Computed values

Si–O bond rupture in Si(OH)3-OH on reaction with H3PO4 in aqueous medium, 2 added explicit waters, c(etchant) = 1 mol/L, along the associative path
functional: LC-ωPBE-D3(BJ)/SMD//B3LYP-D4
remark: this method missed its lab check
free energy of activation ΔG_act (25 °C, max. rise from reactants or any prior minimum): 51.1 kJ mol⁻¹
log10 of the per-bond transition state theory rate in s⁻¹ at 25 °C in 1 M etchant: 3.8

amorphous indium zinc oxide with an atomic In:Zn ratio of 2:1, In atom (bonded to 4 O; 3.79 Å from the defect) at an O vacancy (charge 0; the missing O was bonded to 3 In and 1 Zn; nearest metals In at 1.6 Å, In at 2.1 Å, In at 2.4 Å, Zn at 2.7 Å and In at 3.7 Å)
functional: HSE06 on r2SCAN geometries
remark: such values missed their lab check, which had only other elements; a learned potential made the glass; it may ionize in a larger cell; the sign means little, as η is near 1
C_Q(¹¹⁵In): -267 MHz

*Ni(CH2CHCH2) → *Ni(CH2CHCH) + *H on Ni2Al3(10-11) (Al-terminated)
functional: r2SCAN+rVV10//rev-vdW-DF2
remark: the same calculation in rev-vdW-DF2 missed its lab check
activation energy from the adsorbed reactant: 1.09 eV

tetragonal strontium titanium trioxide, Ti-site Os (Os_Ti), charge +3, spin 1/2, about C1 symmetry, nucleus: Sr with 12 O at 2.67 to 2.89 Å, 3.45 Å from the atom with the most spin, mean of 2 alike
functional: HSE06
remark: some of the distortion may be the host's own; the isotropic part lacks core polarization
⁸⁷Sr principal hyperfine coupling constant of smallest magnitude: -0.68 MHz
⁸⁷Sr hyperfine principal value A_2 (ordered by magnitude): -0.72 MHz
⁸⁷Sr hyperfine principal component A_zz (largest in magnitude): -1.37 MHz

amorphous SiO2 bearing 2.1 trimethylsiloxy (OSiMe3) groups and 2.1 OH per nm², O atom (in C4H13HfO4; bonded to C and Hf; one of 3 alike) of reacted Hf(OMe)4 (turned into C4H13HfO4 (with H from the slab, on O)), surface coverage 0.69 nm⁻²
functional: PBEsol ΔSCF on r2SCAN+rVV10 geometries
remark: its lab check passed, but had no case like this; one small patch, and a learned potential made the glass; the surface is metastable, as it has a lower form; other products may be lower
E_B(O 1s) (adsorbate-free surface E_vac = 0, calibrated to one experimental line): 535.80 eV
binding energy offset of the oxygen 1s photoemission peak from the substrate's own peak: -1.74 eV

a-Al2O3 with OH coverage of 7.2 nm⁻², N atom (in a molecule with no bond to the surface; bonded to 2 C and Si; accepting an H bond from O) of intact adsorbed SiH3(NiPr2), surface coverage 0.90 nm⁻²
functional: r2SCAN on r2SCAN+rVV10 geometries
remark: one small patch, and a learned potential made the glass; the surface is metastable, as it has a lower form
net Bader charge of the nitrogen atom in the ground state: -1.51 e
Bader charge of N with the core hole (hole charge included): -1.33 e
Bader electrons gained by the adsorbate upon core-hole creation (overestimates the charge transfer): 0.11

the transition state in the aqueous oxidation of the Ge-Ge bond of GeH2(GeH3)-GeH3 (a cluster model of germanium) by H2O2, 2 further explicit waters, etchant at 1 mol/L, one-step oxidation; at this point: 2 Ge-O bonds form, Ge-Ge breaks and O-O breaks
functional: ωB97M-V/SMD//B3LYP-D4
bond order (Wiberg) of the Ge–Ge linkage to the departing fragment: 0.80
intrinsic atomic orbital (IAO) charge on the Ge center: 0.23 e
partial charge on the leaving germanium from intrinsic atomic orbital analysis: 0.34 e
Wiberg bond index of the forming Ge–O bond: 0.22

amorphous gallium zinc oxide with an atomic Ga:Zn ratio of 5:1, O atom (bonded to 3 Ga; 3.55 Å from the defect) at interstitial H (charge -1; as H on metal; nearest metals Ga at 1.7 Å, Ga at 1.8 Å, Ga at 2.8 Å, Ga at 3.0 Å and Ga at 3.6 Å)
functional: LAK on r2SCAN geometries
remark: such values missed their lab check; a learned potential made the glass; usually not the lowest form at this charge; includes a lasting rearrangement of the glass
¹⁷O C_Q: 3.44 MHz

Pb adatom on Au(111)
functional: r2SCAN+rVV10
nearest Au neighbor distance in the transition-state geometry of the most favorable hop: 2.74 Å
saddle-point height over the outermost atom of the clean surface, lowest-energy hopping path: 2.19 Å
Bader charge at the transition state of the lowest-barrier hop: 0.68 e
unsigned Hirshfeld spin moment of the adatom in the transition state for the easiest hop: 0.00 μ_B

fluorinated monoclinic HfO2(-111), with 18.3 F per nm², one impact of a neutral 25 eV Ar atom, incident at 55° from the normal, on a line that passes 1.61 Å from F 1.2 Å above the top and 1.79 Å from F 0.3 Å above the top, slab at 0 K, depths below the host's highest atom, negative above it
functional: r2SCAN molecular dynamics
remark: one trajectory, not a mean
slab KE at t = 36.9 fs: 0.89 eV
slab KE at t = 43.4 fs: 3.07 eV
slab KE at t = 53.5 fs: 7.34 eV
slab KE at t = 83.9 fs: 9.14 eV
slab KE at t = 113.8 fs: 8.01 eV
slab KE at t = 137.8 fs: 8.86 eV

RuTi in Pm-3m, dissolved Li, rich limits set by the pure elements or spontaneous vacancies, ignoring other compounds
functional: r²SCAN
remark: this method missed its lab check; this route is in doubt
equilibrium activation energy Q for diffusion via Ru vacancies in the Ru-rich limit, measured from its lowest-energy site: 9.14 eV
equilibrium activation energy Q for diffusion via Ru vacancies in the Ti-rich limit, measured from its lowest-energy site: 5.38 eV

HfF4 in amorphous form, ligand transfer F* + HBr → Br* + HF, which hands Br to a top Hf atom (originally bonded to 6 F), surface unit cell of 1.39 nm²
functional: RPBE//r2SCAN+rVV10
remark: r2SCAN+rVV10 missed its lab check on barriers; one site of one small amorphous model
activation barrier relative to the adsorbed state: 0.53 eV
ΔE_TS (relative to the separated reactants): 0.69 eV
reverse barrier from the adsorbed products: 0.17 eV
effective barrier including desorption, defined as the largest rise from any state to a later state: 0.69 eV